At the r2SCAN+rVV10//rev-vdW-DF2 level, a CH3CH(CH3)NC(CH2)NCH(CH2)CH2 surface species on NiSi(010) with Ni and Si in the outermost layer (axis lengths b < a < c) (remark: the same calculation in rev-vdW-DF2 missed its lab check) shows a formation energy (against CH4(g), NH3(g) and H2(g)) of 6.07 eV. According to HSE, a bismuth-for-silicon substitution (Bi_Si) in beta-Si3N4 (charge -2, spin 1/2, about Cs symmetry, nucleus: N with 2 Si at 1.67 Å and 1 Bi at 2.17 Å, 2.17 Å from the atom with the most spin) has an isotropic ¹⁴N hyperfine coupling a of -1.30 MHz, an axial ¹⁴N hyperfine coupling b (A∥ = a + 2b) of 1.19 MHz, a quadrupole coupling eQVzz/h of ¹⁴N of -1.51 MHz, a field-gradient asymmetry η of 0.00 and a net spin on the atom (in its Voronoi cell) of 0.015 electrons. According to r2SCAN on r2SCAN+rVV10 geometries, the reaction Ga-O + H2O → Ga-OH + H-O of one molecule with one Ga-O bond in amorphous InGaZnO4 (at one 1.84 Å bond picked for a low transition state and for a low product, with the attacked Ga bonded to 4 O, and the leaving O to 2 Ga and 1 Zn at angles of 111° and 123° to the bond) (remark: the same calculation in r2SCAN+rVV10 missed its lab check on reaction energies; a learned potential made the glass; other bonds change too; the search is unsure in glasses with a metal; the molecule splits at another bond first; the attacked bond doesn't fully break) has a reaction energy (from the free gas and the empty glass, negative if favourable) of -0.58 eV. At the r2SCAN+rVV10 level, polar orthorhombic (Pca21) HfO2 with Ca on 3.12% of the cation sites and Ta on 6.25% of the cation sites (stress-free, one quasi-random Hf29Ta2CaO64 cell) shows a mean Bader charge of Ta of 3.04 e, a mean Bader charge of Hf of 2.73 e, a mean Bader charge of Ca of 1.58 e and a mean Bader charge of O of -1.36 e. At the r²SCAN level, an O atom (bonded to 3 In; 3.41 Å from the defect) at an O vacancy (charge +2; the missing O was bonded to 2 Ga; nearest metals Ga at 2.2 Å, Ga at 2.7 Å, Ga at 2.9 Å, In at 3.4 Å and In at 3.5 Å) in amorphous In-Ga oxide (In:Ga = 1:2) (remark: not checked against measurements; a learned potential made the glass; without the cell's charged background, about 0.2 eV higher per unit of positive charge; with the core hole its sign may differ) shows an initial-state O 1s binding-energy shift (relative to its element's mean in the defect-free film) of -0.39 eV and an initial-state O 1s binding-energy shift (relative to the same atom without the defect) of 0.04 eV. At the DD-PBE0 on HSE06 geometries level, a silicon–nitrogen defect pair (Si_Y–N_O) in cubic Y2O3 (q = +3, S = 1/2, 6-fold coordinated Y site with a mean O–Y distance of 2.28 Å, approximate C1 symmetry) shows a net spin on all the N atoms of 0.74 electrons, a net spin on all the O atoms of 0.25 electrons, a net spin on all the Si atoms of 0.00 electrons and a net spin on all the Y atoms of 0.00 electrons. According to HSE06 ΔSCF on r2SCAN+rVV10 geometries, a C atom (bonded to 3 H and C; one of 3 alike) of intact adsorbed GaEt3 on pristine AlN(10-10) (at a coverage of 1.08/nm²) (remark: its lab check passed, but had no case like this; at best metastable, as a reacted form is lower) has a core-level C 1s binding energy (from the vacuum level of the adsorbate-free surface, calibrated to one measured line) of 290.14 eV. At the rev-vdW-DF2//r2SCAN+rVV10 level, the ligand transfer F* + NbCl5 → Cl* + NbFCl4, which hands Cl to a top Al atom (originally bonded to 2 O and 2 F) on F-terminated α-Al2O3(0001) (10.2 F/nm²) (surface unit cell of 1.37 nm²) (remark: not checked against measurements; the starting site has a lower form) shows an adsorption energy before reaction (negative if bound) of -1.08 eV, a reaction energy (from the separated reactants to the separated products) of -0.01 eV, a reaction energy (from the separated reactants to the adsorbed products, before desorption) of -0.97 eV and a desorption energy of the gaseous product of 0.96 eV. At the HSE06//r2SCAN+rVV10 level, the reaction O(surface) + H2S(g) → S(surface) + H2O(g) on initially bare tetragonal SrTiO3(001), SrO-ended, after replacing 14.9 O per nm² by S (1.21 nm² cell) (remark: not checked against measurements; a rebuilt layer, which a real surface needn't reach; the slab may be too thin) shows a mean reaction energy (from zero up to this coverage) of 0.24 eV and a mean reaction energy (from 9.9 per nm² up to this coverage) of 0.56 eV. According to HSE, Si on Hf's site next to interstitial Cu in monoclinic HfO2 in P21/c (charge 0, spin 1/2, about C1 symmetry, nucleus: O with 1 Si at 1.64 Å and 2 Hf at 2.08 to 2.19 Å, 3.1 Å from the atom with the most spin) has a net p spin on the atom (in its PAW sphere) of 0.022 electrons. According to r2SCAN-D4//ωB97X-D3(BJ), the product complex of the gas-phase ligand exchange Cu(acac)2 + Si2H6 → CuH(acac) + CH3C(O)CHC(CH3)OSiH2SiH3 (doublet; acac: acetylacetonate) (remark: not checked against measurements) has an enthalpy at 298 K relative to the separated reactants of 65.6 kJ/mol. According to r2SCAN on HSE06 geometries, a magnesium–iron defect pair (Mg_Ga–Fe_Ga) in monoclinic Ga2O3 (charge -1, spin 5/2, on the Ga site with 6 O at a mean 2.00 Å and the Ga site with 6 O at a mean 2.00 Å, about C1 symmetry, nucleus: O with 2 Ga at 1.84 to 1.97 Å, 1 Fe at 2.07 Å and 1 Mg at 2.14 Å, 2.07 Å from the atom with the most spin) (remark: in a test radical the isotropic part was over 25% off the all-electron value) has an isotropic ¹⁷O hyperfine coupling a of -12.7 MHz and an axial ¹⁷O hyperfine coupling b (A∥ = a + 2b) of -2.71 MHz. At the HSE06 on r2SCAN geometries level, an In atom (bonded to 5 O; 2.73 Å from the defect) at an O vacancy holding two H (charge +2; as one H on metal and a hydroxyl; the missing O was bonded to 3 In; nearest metals In at 2.2 Å, In at 2.3 Å, In at 2.4 Å, In at 3.2 Å and In at 3.2 Å) in amorphous form of In2O3 (remark: such values missed their lab check, which had only other elements; a learned potential made the glass) shows a quadrupole coupling C_Q of ¹¹⁵In of -150 MHz. According to GGA-PBEsol, W randomly substituted for Al in cubic NiAl in Pm-3m, No. 221 (c = 2.8/100 per lattice site, or 6% relative to Al sites only) has a typical distance from W to the nearest W of 4.53 Å, a typical distance from W to the nearest Al of 2.87 Å, a typical distance from W to the nearest Ni of 2.48 Å, a typical distance from Al to the nearest Al of 2.85 Å, a typical distance from Al to the nearest Ni of 2.47 Å and a typical distance from Ni to the nearest Ni of 2.85 Å. At the ωB97M-V/SMD//B3LYP-D4 level, the first transition state in the aqueous cleavage of the Ge-O bond of GeH3-OH by acid hydrolysis with H3O⁺ (3 further explicit waters, etchant at 1 mol/L, associative path; at this point: Ge-O forms and H transfer) shows a Ge-O Wiberg bond order (bond to the leaving group) of 0.55, an intrinsic atomic orbital charge on the central Ge of 0.80 e, an intrinsic atomic orbital charge on the leaving O of -0.75 e and a Ge-O Wiberg bond order (forming bond) of 0.16. At the CCSD(T)//ωB97X-D3(BJ) level, the gas-phase dissociative ionization e⁻ + Si(CH2SiMe3)Cl3 → SiCl3⁺ + CH2SiMe3 + 2 e⁻ (remark: not checked against measurements) shows a thermochemical threshold energy at 0 K of 11.93 eV. At the r2SCAN+rVV10 level, a free-standing (-111) film of 5 cation layers cut from monoclinic (P21/c) Hf0.5Zr0.5O2 (Hf and Zr in alternate planes, with 4 × (O replaced by NH) on each face per 44 Å² cell) (remark: not checked against measurements; sensitive to the arrangement of H) shows a magnitude of the difference between its faces' vacuum levels of 0.02 eV and a change in ionisation energy from the bare film (from the bulk band edge, mean of both faces) of -2.24 eV. According to r2SCAN+rVV10, a shorted capacitor of wurtzite Al0.67Sc0.33N (0001) between Pt(111) electrodes (8 cation planes thick, ordered alloy with zigzag chains of the rarer cation, fcc Pt strained to fit the film, abrupt single-domain model, with Hf in place of all the outermost cations at its top interface, polarized away from the top interface, at the interface that the polarization points away from) (remark: not checked against measurements; the film reconstructed here) has an areal density of contacts from the film's Hf to the electrode's Pt of 10.9 per nm², a shortest length of contacts from the film's Hf to the electrode's Pt of 2.79 Å and a mean length of contacts from the film's Hf to the electrode's Pt of 2.83 Å. According to LAK with a full core hole on r2SCAN geometries, an O atom (neighbours Ga at 1.84 Å (which has 4 O), Ga at 1.88 Å (4 O), Ga at 1.97 Å (3 O); 3.52 Å from the defect) at an O vacancy (charge 0; the missing O was bonded to 1 Ga and 3 Zn; nearest metals Ga at 1.6 Å, Zn at 1.7 Å, Zn at 2.6 Å, Zn at 2.8 Å and Ga at 3.2 Å) in amorphous Ga-Zn oxide (Ga:Zn = 1:5) (remark: such values missed their lab check; a learned potential made the glass) has a shift of the onset of the O K-edge absorption (relative to the same atom without the defect) of -0.06 eV and a shift of the centroid of the O K-edge absorption (relative to the same atom without the defect) of 0.00 eV. According to LAK on r2SCAN geometries, an O atom (bonded to 3 Ga; 2.64 Å from the defect) (the higher in coupling of 2 such) at an O vacancy with one H 4.0 Å away (charge +1; as H on metal; the missing O was bonded to 3 Ga; the metals nearest to the vacant site are Ga at 1.7 Å, Ga at 2.1 Å, Ga at 2.4 Å, Ga at 3.0 Å and Ga at 3.4 Å) in amorphous Ga-Zn oxide (Ga:Zn = 5:1) (remark: such values missed their lab check; a learned potential made the glass; includes a lasting rearrangement of the glass) has a quadrupole coupling C_Q of ¹⁷O of 4.78 MHz. According to PBE0-D3(BJ)//ωB97X-D3(BJ), the gas-phase dissociative ionization e⁻ + GaMe(NMe2) → GaMe + NMe2⁺ (rearranged) + 2 e⁻ (remark: not checked against measurements) has a thermochemical threshold energy at 0 K of 7.43 eV. At the rev-vdW-DF2//r2SCAN+rVV10 level, the reaction OH(surface) + 1/2 Cl2(g) → Cl(surface) + 1/2 O2(g) + 1/2 H2(g) on α-quartz SiO2(10-10) with 7.6 vicinal silanols per nm², after replacing 5.3 OH per nm² by Cl (1.31 nm² cell) (remark: not checked against measurements) shows a mean reaction energy (from zero up to this coverage) of 1.98 eV. At the r2SCAN+rVV10 level, a shorted capacitor of wurtzite Al0.67Sc0.33N (0001) on W(110) and under Al(111) (8 cation planes thick, ordered alloy with zigzag chains of the rarer cation, bcc W and fcc Al strained to fit the film, abrupt single-domain model, polarized toward the top interface, at the interface that the polarization points toward) (remark: not checked against measurements) shows a distance from the film's outermost cations to the electrode's first plane of 2.69 Å, a buckling of the electrode's first plane of 0.06 Å, a Bader charge of the nearer half of the electrode of -2.97 e/nm², a mean Bader charge of the film's outermost N of -2.24 e and a greatest height of the film's N beyond its outermost cations of -0.51 Å. According to r2SCAN on PBEsol geometries, randomly placed As atoms on Al sites in Al in Fm-3m (12.0 per 100 lattice sites) has a density of states at the Fermi level of 0.38 states/(eV atom). At the r²SCAN level, W-on-Ga substitutional defect near the amorphous HfO2/amorphous InGa3Zn2O8 heterointerface (1.5 Å into the a-InGa3Zn2O8 from interface 1) (remark: one site in one model; one charge is only metastable; includes a wider rearrangement of the stack) shows a transition level above valence band of amorphous InGa3Zn2O8 (+3/+2) of 2.76 eV. At the B3LYP-D4/C-PCM level, hydrolysis of Si(CH3)2(NH2)–NHSiH3 (a cluster mimicking SiCN) at the Si–N bond promoted by NH3(aq) (with 3 extra explicit water molecules and 1 M etchant, via an associative route) (remark: this method missed its lab check; ωB97M-V's Si-N barriers are far below those from measured etch rates) shows a Gibbs energy rise at 25 °C (between the two points that set ωB97M-V's barrier) of 82.3 kJ/mol. According to r²SCAN, layered hexagonal AlN alloyed with Zn and Hf (8.33% and 8.33% of the cation sublattice, respectively), flat layers imposed (εxx = εyy = +2% referred to the wurtzite phase's (0001) plane, one SQS realization, Al40Zn4Hf4N48) (remark: the same calculation in HSE06 missed its lab check) has a computed band gap (counting any defect levels) of 2.6 eV. At the r2SCAN+rVV10//rev-vdW-DF2 level, the reaction SiN(CH3)2* → N(CH3)2* + Si* on Mo/Si-terminated tetragonal MoSi2(110) (remark: the same calculation in rev-vdW-DF2 missed its lab check) shows an activation barrier from the adsorbed reactant of 0.71 eV. According to r2SCAN+rVV10, the reaction HfCl3* → HfCl2* + Cl* (further dissociation; following HfCl4 → HfCl3* + Cl*; the grafted Hf is bonded to one N of the surface) on bare cubic TaN(100), distorted (surface cell area 1.54 nm²) (remark: not checked against measurements; its electronic state is in doubt; the ideal slab's distortion is peculiar to this cell) has a reaction energy of 0.58 eV and a reaction energy (to the product, at the best site found) of 0.23 eV. At the HISS level, a •N≡Ga3 dangling bond with the N replaced by Se, near the interface of SiO2 on polar-face Al0.25Ga0.75N (1.1 Å into the Al0.25Ga0.75N from its (000-1) nitrogen-face interface with SiO2 (interface 2)) (remark: one site in one model; shallow levels aren't counted; the defect moves or rebonds away from this site) shows a stable charge with the Fermi level at the VBM of Al0.25Ga0.75N of 2 e and a stable charge with the Fermi level at the CBM of Al0.25Ga0.75N of 0.00 e. According to r2SCAN+rVV10, a C atom (bonded to 2 H, N and C) of intact adsorbed EtNH2 on unpassivated silicon (100) in the p(2×2) tilted-dimer structure (at a coverage of 0.85/nm²) has a bond length C-H of 1.09 Å, a bond length C-N of 1.49 Å, a bond length C-C of 1.51 Å and a height above the adsorbate-free surface's top heavy atom of 1.5 Å. At the PBEsol ΔSCF on r2SCAN+rVV10 geometries level, a surface Pt atom (bonded to 2 H and 9 Pt; 0.1 Å above the adsorbate-free surface's top heavy atom) beside the adsorbed product of the step H2 → H* + H* (H2 dissociates at a bond to H) on adsorbate-free Pt (111) facet (at a coverage of 0.94/nm²) (remark: the program warned about the relaxation's electronic state; the product may have lower forms) shows a core-level Pt 4f7/2 binding energy (from the Fermi level, calibrated to one measured line) of 70.94 eV and a core-level Pt 4f7/2 binding-energy shift (relative to the substrate's own line) of -0.12 eV.